Simulation summary

Formula; Symmetry; Case; Theory; Remark; Total magnetization of the cell [μ_B]; Highest spin magnetic moment among all atomic sites [μ_B]
γ-TeO2; P212121; Br substituting for O (next to 1 Te), 1 in 16; TASK; -; 0.996; 0.442
tetragonal ReOCl4; I4; point defect S_{O}, 1 of 5 replaced; rVV10; -; 4.995; 0.569
BaO6Cl2; Fdd2; S substituting for Cl, 1 in 8; r2SCAN+D3(BJ); -; 1; 0.149
ZnTiF6; Fm-3m; neutral F vacancy, 32-atom cell; PBEsol; -; 1; 0.418
BiN9; P-1; neutral N vacancy (site 9 of 9), 40-atom cell; rVV10; -; 1; 0.136
trigonal In5GaP5As; P3m1; point defect Ge_{P} (site 4 of 5), 1 of 20 replaced; r²SCAN; doubtful: the moment doesn't fit the electron count, so bands are partly filled on this k-mesh; 0.556; 0.118
rhombohedral Li8PtO6; R-3; point defect Mn_{Li} (12-fold site), dopant: Mn, 6.25%; TPSS; -; 4; 3.458
monoclinic CdZnGeO4; Cm; point defect N_{O} (site 4 of 8), dopant: N, 6.25%; r²SCAN; -; 1; 0.569
cubic MnO2 (manganese(IV) oxide); Fd-3m; point defect Sb_{Mn}, 1 of 8 replaced; r²SCAN; not the ground state; 20; 2.605
orthorhombic SeS (selenium monosulfide); P212121; point defect P_{S} (site 2 of 2), 1 of 16 replaced; TM; -; 0.999; 0.257
Cs4Cl3Br; Cmmm; Se substituting for Cl (site 2 of 2), 1 in 12; PBEsol; -; 1; 0.842
YSc2InN4; Pmmm; neutral Sc vacancy, 32-atom cell; r²SCAN; doubtful: the moment doesn't fit the electron count, so bands are partly filled on this k-mesh; 2.577; 0.207
trigonal Hf3TiS2Se6; P3m1; point defect V_{Hf}^{×} (site 1 of 3), 48-atom simulation cell; rVV10; doubtful; 0.169; 0.023
trigonal Mg3Nb6O11; P-3m1; point defect Pb_{Nb}, 1 of 12 replaced; PBEsol; doubtful: the moment doesn't fit the electron count, so bands are partly filled on this k-mesh; 0.539; 0.057
cristobalite-like GeSe2; I-42d; Zn substituting for Ge, 10% Zn; r²SCAN; doubtful: the moment doesn't fit the electron count, so bands are partly filled on this k-mesh; 1.313; 0.128
cubic MnHfF6; Fm-3m; point defect V_{F}^{×}, 32-atom simulation cell; r²SCAN; -; 19; 4.449
cubic VCoGe; F-43m; point defect P_{Ge}, 1 of 8 replaced; BEEF-vdW; doubtful: the moment doesn't fit the electron count, so bands are partly filled on this k-mesh; 0.719; 0.454
tetragonal SrCuF4; I4/mcm; point defect O_{F}, 1 of 16 replaced; PBEsol; -; 3; 0.818
trigonal TlHgInCl6; P312; point defect H_{i}^{×}, 27-atom simulation cell; r²SCAN; -; 1; 0.420
rhombohedral AgTaCl6; R-3; point defect Ni_{Ag}, 1 of 4 replaced; PBEsol; -; 1.001; 1.147
orthorhombic K2Ag2TiSe4; C222; point defect V_{Ti}^{×}, 36-atom simulation cell; SOGGA; doubtful: the moment doesn't fit the electron count, so bands are partly filled on this k-mesh; 2.612; 0.288
I; Cmcm; Te substituting for I (site 2 of 2), 1 in 32; rVV10; doubtful: it relaxed to a cell whose proportions differ from the given one's by over 8%; 0.984; 0.316
triclinic AgVO3 (silver vanadium trioxide); P1; point defect Zn_{Ag} (site 2 of 4), 1 of 8 replaced; vdW-DF-cx; -; 1; 0.632
monoclinic TaNbO5; Cc; point defect V_{Nb}^{×}, 28-atom simulation cell; MVS; -; 3; 0.869
fergusonite YNbO4; C2/c; Mn substituting for Y, 1 in 4; OFR2; -; 4; 3.596
β-tungstia; Pbcn; point defect Ru_{W}, 1 of 8 replaced; LDA; doubtful: the moment doesn't fit the electron count, so bands are partly filled on this k-mesh; 1.557; 0.747
tetragonal Li2InGaS4; I-4; point defect Ge_{In}, 1 of 4 replaced; LDA; doubtful; 0.064; 0.010
monoclinic ZnTiNb2O8; P2; point defect Ti_{Nb}^{×} (6-fold site), 24-atom simulation cell; mBEEF; -; 1; 0.422
cubic Rb2MgMnF6; Fm-3m; point defect Ca_{Mg}, 1 of 4 replaced; PBEsol; -; 20; 4.370
monoclinic Cd5ZnS6; Pm; point defect V_{Cd}^{×} (site 2 of 5), 24-atom simulation cell; PBEsol; doubtful; 0.291; 0.074
LuOBr (lutetium oxide bromide); -; point defect Te_{Br} in a sheet, dopant: Te, 12.5%; HSE06; doubtful; 1; 0.639
trigonal MgCd2STe2; P3m1; point defect In_{Cd} (next to 3 S and 1 Te), 1 of 8 replaced; r2SCAN+D3(BJ); doubtful: the moment doesn't fit the electron count, so bands are partly filled on this k-mesh; 0.556; 0.134